formula, space group, functional, result
hexagonal NdAuSn, "P6_3mc, no. 186", DFT (r2SCAN), volume 25.0 A^3/atom
orthorhombic MoRuB, "Pnma, no. 62", DFT (r2SCAN), color coordinate L* 81; a* -1; CIELAB yellow-blue coordinate b* 0.00; C* 1